Calculated properties

Rb2YScS4 in P2/m by GGA-PBEsol => bulk modulus 49 GPa
orthorhombic Hf$_2$Pd$_2$LiAg intermetallic in Amm2 by HSE06 hybrid DFT => bulk modulus 122 GPa
monoclinic Cu$_2$CdPbSTe$_3$ in Cm by GGA-PBEsol => bulk modulus 52 GPa
tetragonal GdZn$_2$Al$_2$ intermetallic in I4/mmm by GGA-PBEsol => bulk modulus 86 GPa
Ru4RhAg in P-6m2 by PET-MAD-S 1.6 (machine-learned potential) => bulk modulus 227 GPa
V3P in Pm-3n by HISS => bulk modulus 254 GPa
rhombohedral Rb$_2$KAu$_3$Bi$_2$ intermetallic in R$\bar{3}$m by HSE06 hybrid DFT => bulk modulus 16 GPa
MgPbSn4S6 in P2/m by MACE-MPA-0 (machine-learned potential) => bulk modulus 51 GPa